Calculated properties

| crystal | system | method | remark | result |
|---|---|---|---|---|
| Si vacancy near the SiO2/Si(110) interface | 2.9 Å on the Si side of interface 1, site bonded to 4 Si atoms | hybrid DFT (HSE06) | one site in one model | spin-only total magnetic moment of the supercell, charge state -1 1 Bohr magnetons; shortest Si-Si distance across the vacancy in charge state -1 2.66 Å; largest Hirshfeld-projected spin on any one atom, an Si atom, charge state -1 0.24 Bohr magnetons |
| interstitial H near the interface of nitrided SiO2 on 4H-SiC(11-20) | 1.5 Å into the 4H-SiC from interface 2, bonded to 1 N at charge +1, bonded to 2 Si at charge -1 | hybrid DFT (HSE06) | one site in one model | spin-only total magnetic moment of the supercell, charge state 0 1 Bohr magnetons; length of the shortest bond formed by the H atom, with C, charge state 0 1.07 Å; IAO partial charge on H (charge state 0) 0.18 e; largest Hirshfeld-projected spin on any one atom, an Si atom, charge state 0 0.59 Bohr magnetons |
| interstitial H near the interface of pseudomorphic Si on Si0.75Ge0.25(001) | 1.3 Å into the Si from interface 1, bonded to 2 Si at charge +1, bonded to 1 Si at charge -1 | hybrid DFT (HSE06) | one site in one model | spin-only total magnetic moment of the supercell, charge state 0 1 Bohr magnetons; length of the shortest bond formed by the H atom, with Si, charge state 0 1.637 Å; IAO partial charge on H (charge state 0) -0.11 e; largest Hirshfeld-projected spin on any one atom, an Si atom, charge state 0 0.19 Bohr magnetons |
| near-interfacial V_O in an amorphous Al2O3/InGaZn4O7 bilayer, both layers amorphous | interface 2, depth 1.4 Å into a-InGaZn4O7, CN(In) = 2, CN(Zn) = 2 | hybrid DFT (HSE06) | one site in one model | spin-only total magnetic moment of the supercell, charge state +2 0.00 Bohr magnetons; shortest In-In distance across the vacancy in charge state +2 3.26 Å |
| near-interfacial V_O in an amorphous SiO2/InGaZnO4 bilayer, both layers amorphous | layer: amorphous SiO2, distance from interface 2: 3.0 Å, bonded atoms: 2 Si | hybrid DFT (HSE06) | one site in one model | spin-only total magnetic moment of the supercell, charge state 0 0.00 Bohr magnetons; shortest Si-Si distance across the vacancy in charge state 0 2.50 Å |
| NH3 substituting for S in freestanding monolayer 2H-MoS2 | - | hybrid DFT (HSE06) | the same atoms are lower as another defect; may be a broken-symmetry spin state; such sites, shapes and spins missed their lab check | net spin magnetic moment (q = 0) 0.0 Bohr magnetons |
| an O vacancy near the interface of orthorhombic Hf0.5Zr0.5O2(100) on amorphous SiO2 | 5.8 Å into the amorphous SiO2 from interface 2, at a site bonded to 2 Si | hybrid DFT (HSE06) | one site in one model | spin-only total magnetic moment of the supercell, charge state +1 1 Bohr magnetons; shortest Si-Si distance across the vacancy in charge state +1 2.67 Å; largest Hirshfeld-projected spin on any one atom, an Si atom, charge state +1 0.31 Bohr magnetons |
| O vacancy next to 2 substitutional N on 2 neighboring O sites, near the interface of amorphous Al2O3 on amorphous InGaZnO4 | d_int = 1.5 Å (in a-InGaZnO4, from interface #1) | hybrid DFT (HSE06) | one site in one model | spin-only total magnetic moment of the supercell, charge state +1 1 Bohr magnetons; largest Hirshfeld-projected spin on any one atom, an N atom, charge state +1 0.79 Bohr magnetons |
| H_i point defect near the interface of a-HfO2 on a-SiO2 | host a-HfO2, depth from interface 2: 5.5 Å, bonded neighbors: 1 O at q = +2, 3 Hf at q = -1 | hybrid DFT (HSE06) | one site in one model | spin-only total magnetic moment of the supercell, charge state -1 0.00 Bohr magnetons; length of the shortest bond formed by the H atom, with Hf, charge state -1 2.032 Å; IAO partial charge on H (charge state -1) -0.26 e |
| near-interfacial V_O in an amorphous HfO2/In3GaZn2O8 bilayer, both layers amorphous | layer: amorphous HfO2, distance from interface 1: 0.4 Å, bonded atoms: 2 Hf + 1 In + 1 Zn | hybrid DFT (HSE06) | one site in one model | spin-only total magnetic moment of the supercell, charge state +1 1 Bohr magnetons; smallest Zn-In spacing across the vacancy for defect charge +1 3.02 Å; largest Hirshfeld-projected spin on any one atom, an In atom, charge state +1 0.32 Bohr magnetons |
| substitutional point defect S_N in an unsupported h-BN monolayer | - | hybrid DFT (HSE06) | such sites, shapes and spins missed their lab check | net spin magnetic moment (q = -1) 0.0 Bohr magnetons; distance from S to the nearest B atom, charge state q = -1 1.98 Å; Bader partial charge on the S atom, cell charge -1 -1.24 e |
| Al_S in free-standing monolayer 2H-WS2 | - | hybrid DFT (HSE06) | the spin is unsure; such sites, shapes and spins missed their lab check | net spin magnetic moment (q = -1) 2 Bohr magnetons |
| N vacancy near the interface of a SiO2 layer on top of Si3N4 | layer: amorphous Si3N4, distance from interface 2: 0.3 Å, bonded atoms: 3 Si | hybrid DFT (HSE06) | one site in one model | spin-only total magnetic moment of the supercell, charge state +1 0.00 Bohr magnetons; shortest Si-Si distance across the vacancy in charge state +1 2.29 Å |
| O on Te's site in free-standing monolayer 2H-MoTe2 | - | hybrid DFT (HSE06) | may be a broken-symmetry spin state; such sites, shapes and spins missed their lab check | net spin magnetic moment (q = -1) 1 Bohr magnetons |
| V_O + S near the interface of a-HfO2 on a-InGaZn4O7 | d_int = 0.2 Å (in a-HfO2, from interface #1) | hybrid DFT (HSE06) | one site in one model | spin-only total magnetic moment of the supercell, charge state +1 1 Bohr magnetons; length of the shortest bond formed by the S atom, with Zn, charge state +1 2.338 Å; IAO partial charge on S (charge state +1) -0.36 e; largest Hirshfeld-projected spin on any one atom, an S atom, charge state +1 0.64 Bohr magnetons |